Calculated properties

When the recoil ejection of Ti from the surface of initially bare TiN(100), then modified (N replaced by O: 5.6 per nm²) (kick along the outward normal to the Ti atom, which has 3 Ti-N and 2 Ti-O bonds to the surface and lies 0.27 Å below the highest atom, 0.71 nm² cell at 0 K) is calculated with PBEsol on r2SCAN geometries (remark: not checked against measurements; the free atom's calculated spin isn't the real one's), the frozen-atom removal energy (to take neutral Ti far away with every atom frozen) is 9.33 eV.
We ran RPBE on r2SCAN geometries on the recoil ejection of HfCl from the surface of aminated monoclinic HfO2(001), with 3.8 bridging NH2 and 3.8 bridging OH per nm², then modified (NH2 replaced by Cl: 3.8 per nm²) (kick along the outward normal to the group HfCl as a whole with ligands that it shared with its neighbours, which has 5 Hf-O and 1 Cl-Hf bonds to the surface and whose Hf lies 2.26 Å below the highest atom, 1.06 nm² cell at 0 K) (remark: not checked against measurements) and found that its frozen-atom removal energy (to take neutral HfCl far away with every atom frozen) is 17.48 eV.
When the recoil ejection of TiF from the surface of fluorinated anatase TiO2(101), with 5.2 terminal F and 5.2 bridging F per nm² (kick along the outward normal to the group TiF as a whole with ligands that it shared with its neighbours, which has 5 Ti-O and 1 F-Ti bonds to the surface and whose Ti lies 2.80 Å below the highest atom, 1.16 nm² cell at 0 K) is calculated with HSE06 on r2SCAN geometries (remark: not checked against measurements), the frozen-atom removal energy (to take neutral TiF far away with every atom frozen) is 18.15 eV.
We ran HSE06 on r2SCAN geometries on the recoil ejection of N from the surface of OH/H$_{2}$O (3:1) on AlN(0001), one ligand per top Al atom (kick along the outward normal to the N atom, which has 4 N-Al bonds to the surface and lies 2.87 Å below the highest atom, 1.00 nm² cell at 0 K) (remark: not checked against measurements) and found that its frozen-atom removal energy (to take neutral N far away with every atom frozen) is 11.29 eV.
When the recoil ejection of AlCl2 from the surface of bare α-Al$_{2}$O$_{3}$(0001) treated so that O is replaced by 2 Cl (5.1 per nm²) (kick along the outward normal to the group AlCl2 as a whole, which has 2 Al-Cl bonds to the surface and whose Al lies 1.59 Å below the highest atom, 1.37 nm² cell at 0 K) is calculated with RPBE on r2SCAN geometries (remark: not checked against measurements), the frozen-atom removal energy (to take neutral AlCl2 far away with every atom frozen) is 4.51 eV.
When the recoil ejection of Br from the surface of bare p(2×2) buckled-dimer (100) surface of germanium modified by adding 1.6 bromine atoms per square nanometer (kick along the outward normal to the Br atom, which has 1 Br-Ge bond to the surface and is outermost, 1.28 nm² cell at 0 K) is calculated with r²SCAN (remark: this method missed its lab check on differences between elements' cohesive energies), the frozen-atom removal energy (to take neutral Br far away with every atom frozen) is 3.29 eV.
We ran HSE06 on r2SCAN geometries on the recoil ejection of GaF from the surface of GaN(10-10), with one F on each top Ga and one H on each top N (kick along the outward normal to the group GaF as a whole, which has 3 Ga-N bonds to the surface and whose Ga lies 1.60 Å below the highest atom, 0.99 nm² cell at 0 K) (remark: not checked against measurements) and found that its frozen-atom removal energy (to take neutral GaF far away with every atom frozen) is 6.85 eV.
We ran RPBE on r2SCAN geometries on the recoil ejection of SiF from the surface of Si(110), with one H on each top Si atom, then modified (H replaced by F: 7.2 per nm²) (kick along the outward normal to the group SiF as a whole, which has 3 Si-Si bonds to the surface and whose Si lies 1.33 Å below the highest atom, 1.25 nm² cell at 0 K) (remark: the same calculation in r2SCAN missed its lab check on differences between elements' cohesive energies) and found that its frozen-atom removal energy (to take neutral SiF far away with every atom frozen) is 5.64 eV.
We ran PBEsol on r2SCAN geometries on the recoil ejection of O from the surface of clean Al(110) + 2.2 O/nm² (kick along the outward normal to the O atom, which has 3 O-Al bonds to the surface and is outermost, 0.90 nm² cell at 0 K) (remark: the same calculation in r2SCAN missed its lab check on differences between elements' cohesive energies) and found that its frozen-atom removal energy (to take neutral O far away with every atom frozen) is 7.73 eV.
We ran HSE06 on r2SCAN geometries on the recoil ejection of SiF from the surface of α-cristobalite SiO$_{2}$(101) at a coverage of 4.9 F/nm² (kick 50° from the outward normal at a random open azimuth to the group SiF as a whole, which has 3 Si-O bonds to the surface and whose Si lies 1.45 Å below the highest atom, 1.63 nm² cell at 0 K) (remark: not checked against measurements) and found that its frozen-atom removal energy (to take neutral SiF far away with every atom frozen) is 16.02 eV.
When the recoil ejection of W from the surface of bare WC(0001), ending in W (kick along the outward normal to the W atom, which has 3 W-C bonds to the surface and is outermost, 0.88 nm² cell at 0 K) is calculated with PBEsol on r2SCAN geometries (remark: not checked against measurements; the free atom's calculated spin isn't the real one's), the frozen-atom removal energy (to take neutral W far away with every atom frozen) is 13.58 eV.
When the recoil ejection of Mo from the surface of clean Mo(110) + 1.2 N/nm² (kick along the outward normal to the Mo atom, which has 10 Mo-Mo and 1 Mo-N bonds to the surface and lies 1.10 Å below the highest atom, 0.84 nm² cell at 0 K) is calculated with r²SCAN (remark: this method missed its lab check on differences between elements' cohesive energies), the frozen-atom removal energy (to take neutral Mo far away with every atom frozen) is 7.16 eV.
When the recoil ejection of Cu from the surface of clean Cu(111) + 9.1 H/nm² (kick along the outward normal to the Cu atom, which has 9 Cu-Cu and 2 Cu-H bonds to the surface and lies 0.93 Å below the highest atom, 0.66 nm² cell at 0 K) is calculated with RPBE on r2SCAN geometries (remark: the same calculation in r2SCAN missed its lab check on differences between elements' cohesive energies), the frozen-atom removal energy (to take neutral Cu far away with every atom frozen) is 3.78 eV.
We ran r²SCAN on the recoil ejection of SiF from the surface of H-terminated Si$_{0.5}$Ge$_{0.5}$(100)-(2×1), one H per dimer atom, with F replacing H at 0.8 nm⁻² (kick along the outward normal to the group SiF as a whole, which has 2 Si-Si and 1 Si-Ge bonds to the surface and whose Si lies 1.57 Å below the highest atom, 1.22 nm² cell at 0 K) (remark: not checked against measurements) and found that its frozen-atom removal energy (to take neutral SiF far away with every atom frozen) is 6.26 eV.
We ran PBEsol on r2SCAN geometries on the recoil ejection of ZnCl from the surface of amorphous InGaZnO$_{4}$ loaded with 7.7 nm⁻² HCl, starting from the bare surface (kick along the outward normal to the group ZnCl as a whole with ligands that it shared with its neighbours, which has 1 Zn-O, 2 Zn-Cl and 1 Cl-Zn bonds to the surface and whose Zn lies 0.91 Å below the highest atom, 1.16 nm² cell at 0 K) (remark: not checked against measurements; a learned potential made the glass) and found that its frozen-atom removal energy (to take neutral ZnCl far away with every atom frozen) is 6.93 eV.
We ran HSE06 on r2SCAN geometries on the recoil ejection of H from the surface of β-Si3N4(0001) with 6.0 NH2 and 6.0 NH per nm², then modified (added HF: 1.3 per nm²) (kick along the outward normal to the H atom and not to its ligands, which has 1 H-F bond to the surface or its ligands and lies 1.54 Å below the highest atom, 1.50 nm² cell at 0 K) (remark: not checked against measurements) and found that its frozen-atom removal energy (to take neutral H far away with every atom frozen) is 5.63 eV.
We ran RPBE on r2SCAN geometries on the recoil ejection of O from the surface of bare (001)-oriented monoclinic WO$_{3}$ surface (kick along the outward normal to the O atom, which has 1 O-W bond to the surface and is outermost, 1.08 nm² cell at 0 K) (remark: not checked against measurements) and found that its frozen-atom removal energy (to take neutral O far away with every atom frozen) is 7.54 eV.
When the recoil ejection of SiH from the surface of 4H-SiC(0001) with one H on each top Si atom (kick 50° from the outward normal at a random open azimuth to the group SiH as a whole, which has 3 Si-C bonds to the surface and whose Si lies 1.49 Å below the highest atom, 0.98 nm² cell at 0 K) is calculated with r2SCAN+rVV10 on r2SCAN geometries (remark: not checked against measurements), the frozen-atom removal energy (to take neutral SiH far away with every atom frozen) is 10.50 eV.
When the recoil ejection of Mo from the surface of monolayer MoS$_{2}$ with O substituting for S at 8.6 per nm² (kick along the outward normal to the Mo atom, which has 3 Mo-S and 3 Mo-O bonds to the surface and lies 1.63 Å below the highest atom, 1.40 nm² cell at 0 K) is calculated with r2SCAN+rVV10 on r2SCAN geometries (remark: not checked against measurements), the frozen-atom removal energy (to take neutral Mo far away with every atom frozen) is 13.77 eV.
When the recoil ejection of O from the surface of initially bare cubic TaN(100), then modified (N replaced by O: 1.3 per nm²) (kick along the outward normal to the O atom, which has 1 O-Ta bond to the surface and is outermost, 0.77 nm² cell at 0 K) is calculated with RPBE on r2SCAN geometries (remark: not checked against measurements; may be of another electronic state than r2SCAN's), the frozen-atom removal energy (to take neutral O far away with every atom frozen) is 8.53 eV.